Calculated properties

r²SCAN + SOC predicts that ScRu₃C in Pm-3m, cubic (at the r2SCAN equilibrium geometry) has a vF (Fermi-surface average) of 4.93 ×10⁵ m/s. LAK gives CaAuIn in Pnma, orthorhombic (structure optimized with r2SCAN, axes chosen so that c > a > b) a vF (Fermi-surface average) of 6.64 ×10⁵ m/s. LAK gives LaMgRh in Pnma (r2SCAN structure, axes b < a < c) a vF (Fermi-surface average) of 3.58 ×10⁵ m/s. r2SCAN meta-GGA predicts that Hf₂InC MAX phase in P6₃/mmc, hexagonal (at the r2SCAN equilibrium geometry) has a vF (Fermi-surface average) of 7.33 ×10⁵ m/s. r2SCAN meta-GGA predicts that Zr2Si in I4/mcm (r2SCAN structure) has a vF (Fermi-surface average) of 4.98 ×10⁵ m/s. HSE06 hybrid DFT predicts that rock-salt ScSe in Fm-3m (r2SCAN structure) (remark: the lattice has imaginary phonons at 295 K in one or more functionals) has a vF (Fermi-surface average) of 8.47 ×10⁵ m/s. r2SCAN meta-GGA predicts that LaMg₂Cu₉ in P6₃/mmc, hexagonal (at the r2SCAN equilibrium geometry) has a vF (Fermi-surface average) of 4.79 ×10⁵ m/s. DFT (PBEsol) gives C14 HfAl₂ (at the r2SCAN equilibrium geometry) a vF (Fermi-surface average) of 3.72 ×10⁵ m/s. DFT (PBEsol) gives HfRhGe in P-62m, hexagonal (at the r2SCAN equilibrium geometry) a vF (Fermi-surface average) of 2.90 ×10⁵ m/s. r2SCAN meta-GGA gives LaRhSn in P-62m, hexagonal (at the r2SCAN equilibrium geometry) a vF (Fermi-surface average) of 3.16 ×10⁵ m/s. LAK gives Mg₃TiNi₂ in Fd-3m, cubic (at the r2SCAN equilibrium geometry) a vF (Fermi-surface average) of 3.43 ×10⁵ m/s. HSE06 hybrid DFT gives YMgZn in P-62m (r2SCAN structure) a vF (Fermi-surface average) of 4.80 ×10⁵ m/s. r²SCAN + SOC gives Zr₂InC MAX phase (at the r2SCAN equilibrium geometry) a vF (Fermi-surface average) of 6.48 ×10⁵ m/s. HSE06 hybrid DFT predicts that La₂Ni₂Zn in Immm, orthorhombic (r2SCAN-optimized geometry with lattice parameters a < b < c) has a vF (Fermi-surface average) of 4.98 ×10⁵ m/s. HSE06 hybrid DFT gives Hf2Ni3Si4 in Cmce (r2SCAN structure, axes a < c < b) a vF (Fermi-surface average) of 5.60 ×10⁵ m/s. LAK gives Pd₅AlI₂ in I4/mmm, tetragonal (at the r2SCAN equilibrium geometry) (remark: without dispersion, so weakly bound layers or chains may lie too far apart) a vF (Fermi-surface average) of 4.27 ×10⁵ m/s. LAK gives CaIrIn4 in Pmma (r2SCAN structure, axes b < c < a) a vF (Fermi-surface average) of 7.77 ×10⁵ m/s. r2SCAN meta-GGA predicts that Lu2Ni3Si5 in Ibam (r2SCAN structure, axes c < a < b) has a vF (Fermi-surface average) of 5.49 ×10⁵ m/s. HSE06 hybrid DFT gives L12 Pd₃Pb (at the r2SCAN equilibrium geometry) a vF (Fermi-surface average) of 6.25 ×10⁵ m/s. r²SCAN + SOC predicts that YPt₂Si₂ in I4/mmm, tetragonal (at the r2SCAN equilibrium geometry) has a vF (Fermi-surface average) of 5.92 ×10⁵ m/s. LAK gives YRu₃B₂ in P6/mmm, hexagonal (at the r2SCAN equilibrium geometry) a vF (Fermi-surface average) of 4.46 ×10⁵ m/s. r²SCAN + SOC gives tetragonal Mo₅Si₃ (at the r2SCAN equilibrium geometry) a vF (Fermi-surface average) of 3.74 ×10⁵ m/s. r2SCAN meta-GGA gives AuBe in P2₁3, cubic (at the r2SCAN equilibrium geometry) a vF (Fermi-surface average) of 7.77 ×10⁵ m/s. r²SCAN + SOC predicts that Li2Pt in P6/mmm (r2SCAN structure) (remark: the lattice has imaginary phonons at 295 K in one or more functionals) has a vF (Fermi-surface average) of 8.88 ×10⁵ m/s.